Simulation summary

Pd₂Hf₅ (space group I4/mmm, #139)
functional: PET-OMat-S (machine-learned potential)
volume: 20.3 Å³ per atom

La2ZnPtO6 (space group P21/c)
functional: vdW-DF-cx
computed bandgap energy: 1.72 eV

C₂N₂Te (space group Cmce, #64)
functional: r2SCAN+D4
formation energy per atom: 0.66 eV atom⁻¹

Ta2CrCo (space group P4/mmm)
functional: DFT (r2SCAN)
ΘD (elastic): 326.6 K

GaAlNb₂Zr₂ (space group Imma, #74)
functional: DFT (PBEsol)
density of states N(E) averaged over approximately EF ± 0.4 eV: 0.853 states/eV per atom
energy difference ΔE with respect to the P4/nmm ordered configuration: 2.846 meV atom⁻¹

AlGaN2 (space group P3m1), -1.2% uniaxial strain along [11-20]
functional: MACE-MPA-0+D3(BJ) (machine-learned potential)
volume: 10.9 Å³ per atom

Cu₃CoC₆N₆ (space group P3̄1m, #162)
functional: MS1
effective mass of electrons: 2.16 m_0

Pt₅Co₃ (space group Cmmm, #65), treated as non-magnetic
functional: DFT (PBEsol)
volume: 13.2 Å³ per atom

RhBa₃C₃N₃ (space group P6₃/m, #176)
functional: mBEEF
effective mass of electrons: 0.74 m_0

Sb₄Ta₂O₁₁ (space group P1̄, #2), ε_biax = +1.5% in the (001) plane
functional: DFT (PBEsol)
mh* (harmonic average over directions): 2.837 m_0
E(ε) − E(0): 3.150 meV atom⁻¹
average in-plane stress (tensile positive): 2.464 GPa

ZnCd₅S₄Te₂ (space group P3m1, #156)
functional: GAM
remark: without LO-TO splitting
top zone-centre optical mode: 291 cm⁻¹

corundum-type In₂O₃, +2.25% [11̄00]/[112̄0] shear strain
functional: DD-RSH-CAM
computed bandgap energy: 3.56 eV
experiment: unstrained In2O3 (corundum type, R-3c): band gap 3.0 eV (approximate)

NiGeF₄ (space group C2/c, #15)
functional: DFT (PBEsol)
formation energy per atom: -1.76 eV atom⁻¹

Hg₄CdMgP₄ (space group C2/m, #12)
functional: HLE17
computed bandgap energy: 0.00 eV

Sc2TiZnN (space group P4/mmm)
functional: DFT (LDA)
density of states N(E) averaged over approximately EF ± 0.2 eV: 0.503 states/eV per atom

PbSnAu₆Rb₂ (space group R3m, #160)
functional: LAK
remark: doubtful: so small a gap may close between the k-points
median optical transition energy: 1.158 eV

NiSeS (space group P2₁3, #198)
functional: PET-OMat-S (machine-learned potential)
formation energy per atom: -0.23 eV atom⁻¹

Al₃CoSc₃Ge₂ (space group P6̄2m, #189)
functional: DFT (PBEsol)
remark: without LO-TO splitting
top zone-centre optical mode: 388 cm⁻¹

Ga₃CuAs₂Se₂ (space group P4̄m2, #115)
functional: DFT (PBEsol)
min. optical phonon freq. at Γ (imag. as negative): 55.28 cm⁻¹

TiBiO₃ (space group R3̄c, #167)
functional: vdW-DF-C09
remark: doubtful: it includes the strain energy of another functional's geometry
formation energy per atom: -2.31 eV atom⁻¹

PtV₅C₂ (space group Immm, #71)
functional: r2SCAN+SOC
density of states N(E) averaged over approximately EF ± 0.2 eV: 0.897 states/eV per atom

WReS2Te2 (space group P-3m1)
functional: rev-vdW-DF2
density of states N(E) averaged over approximately EF ± 0.4 eV: 0.393 states/eV per atom

Ruddlesden-Popper SnBa₂O₄ (space group I4/mmm, #139), +2% uniaxial strain parallel to [110]
functional: TASK
median optical transition energy: 10.53 eV

Bi₆S₂Se₂Te₅ (space group C2/m, #12)
functional: HSE06+D3(BJ)
computed direct band gap: 0.999 eV

RhRuHf₄ (space group P4/mmm, #123)
functional: DFT (r2SCAN)
ρ_calc: 13.82 g/cc
⟨dNN⟩: 2.806 Å
cell length a: 3.242 Å
mean bond length between the Hf site and its 14 nearest neighbours: 3.089 Å

SnTe₂ (space group P3̄m1, #164)
functional: rev-vdW-DF2
volume: 31.3 Å³ per atom

Lu8AsPS4 (space group Amm2)
functional: MACE-MPA-0 (machine-learned potential)
remark: without LO-TO splitting
top zone-centre optical mode: 316 cm⁻¹

CdK₂H₄ (space group I4/mmm, #139), using the K₂MgH₄ cell parameters
functional: DFT (PBEsol)
remark: without LO-TO splitting
top zone-centre optical mode: 1234 cm⁻¹

Ni₅Co (space group P6̄2m, #189)
functional: PET-OMat-S (machine-learned potential)
formation energy per atom: 0.01 eV atom⁻¹

InGe₂Te₃ (space group Immm, #71), (001) biaxial strain, ε∥ = +3%, ε⊥ = 0
functional: rMS-RPBEl
density of states N(E) averaged over approximately EF ± 0.2 eV: 0.376 states/eV per atom

Pb₃Fe₂Mn (space group Cmmm, #65)
functional: DFT (PBEsol)
magnetization M: 1.10 Bohr magnetons per atom

Au3CoSn3 (space group R-3)
functional: DFT (PBEsol)
formation energy per atom: 0.01 eV atom⁻¹